compound	case	theory	shortest O–Hf bond length [Å]	longest O–Hf bond length [Å]	bond length between surface O and adsorbate Si [Å]
hydroxylated monoclinic HfO2(-111), with 2.3 terminal OH and 2.3 bridging OH per nm²	surface O atom (bonded to 3 Hf, and to Si of the adsorbate; 1.2 Å below the adsorbate-free surface's top heavy atom) beside intact adsorbed SiH4, coverage 0.76 per nm²	r2SCAN+rVV10	2.25	2.38	1.71